First-principles data

Task: estimate the GGA-PBE result for the TiN gate on 2.3 nm HfO₂ with a 0.5 nm SiO₂ interfacial layer and 3 C in the oxygen plane.
Answer: work of separation 8.66 J/m²